BrOSb (space group P4/nmm, no. 129) ((001)-plane biaxial strain: +4.5%) was studied in rev-vdW-DF2, where its electron effective mass m* equals 0.39 m_0.
Within r²SCAN+D3(BJ), C$_4$H$_9$NO$_2$Se (space group P$\bar{1}$, no. 2) (P = 6 GPa) (remark: doubtful) is found to have an electron effective mass m* of 4.99 m_0.
Within PBEsol+D3, Hg$_2$MgTe$_6$Zn$_3$ (space group Pmm2, no. 25) (P = 4 GPa) is found to have an electron effective mass m* of 0.08 m_0.
Within PET-OMat-S (machine-learned potential), Nb$_2$Ru$_3$Ta$_3$ (space group Cmmm, no. 65) is found to have an atomic volume of 16.5 Å³ per atom.